DFT results

[DFT (r2SCAN)] RhRuF6 in P312: site-averaged Ru spin moment (incl. induced contributions) = 1 μ_B